First-principles data

According to r2SCAN, tetragonal Ba₂IrN₂ (I4/mmm, No. 139) has a volume of 22.6 Å³ per atom.

At the r2SCAN level, monoclinic La₈CoRh₂Cu (P2/m, No. 10) shows a states at the Fermi level of 0.92 per eV per atom.